Compound; Case; Method; Shortest Ir–Ir bond length [angstrom]; max. Ir-Ir bond distance [angstrom]; Bond length between surface Ir and adsorbate N [angstrom]
bare (111)-oriented iridium surface; "surface Ir atom (bonded to 9 Ir, and to N of the adsorbate; 0.1 Å above the adsorbate-free surface's top heavy atom; one of 2 alike) beside intact adsorbed NH2, coverage 0.98 per nm²"; r2SCAN+rVV10; 2.69; 2.78; 2.08